r2SCAN meta-GGA run on Ni3PS4 (I-42m), spin-paired calculation finished: ΔEf = -0.30 eV per atom
r2SCAN with spin-orbit coupling run on MgAu2SnS4 (I-42m) finished: E_inv (r2SCAN, negative for inverted bands) = -0.12 eV